First-principles data

| Compound | Case | Functional | Remark | ¹¹⁵In NQCC (C_Q) [MHz] |
|---|---|---|---|---|
| a-InGaZnO4 | In atom (bonded to 5 O at 2.07 to 2.27 Å), quenched, defect-free, sample ID 6 | r²SCAN with semicore states | such values missed their lab check, which had only other elements; a learned potential made the glass | -239 |